HSE predicts that the (11-20) face of CaMgCu2P2 (space group P-3m1) (5.9 Å slab) (remark: doubtful: it includes the strain energy of another functional's geometry) has a surface formation energy of 1.04 J/m².

GGA-PBEsol gives Eu incorporated on the Sr sublattice in Sr2AgCu3Sb4 (space group C222) (1 of 6 replaced) a density of states within about 0.4 eV of the Fermi energy of 0.484 states/eV per atom, a spin polarization near the Fermi level of 37.66 %, a total magnetic moment per cell of 6.747 μ_B and a highest spin magnetic moment among all atomic sites of 6.830 μ_B.

GGA-PBEsol gives CaCu2Si (space group R-3m) an average volume per atom of 17.6 Å³/atom.

CAM-B3LYP predicts that Se incorporated on the B sublattice in low-pressure magnesium boron nitride (1 of 8 replaced) (remark: doubtful) has a theoretical largest spacing between adjacent energy levels near the Fermi level of 4.469 eV.

r2SCAN+D3(BJ) predicts that Bi substituting for Cu in 2H-YCuO2 (space group P63/mmc) (1 in 8) (remark: doubtful: it includes the strain energy of another functional's geometry) has a ΔE_sub of 1.60 eV.

GGA-PBEsol gives the (010) face of InGaAlP3 (space group Cc) (17.8 Å slab) a surface formation energy of 0.89 J/m².

HISS gives the (110) face of TiRhCoZn (space group F-43m) (8.3 Å slab) a density of states within about 0.2 eV of the Fermi energy of 0.318 states/eV per atom.

HSE gives Se incorporated on the O sublattice in BaB2PbO6 (space group R-3) (1 of 24 replaced) a theoretical largest spacing between adjacent energy levels near the Fermi level of 2.743 eV and a theoretical HOMO-LUMO gap of 2.743 eV.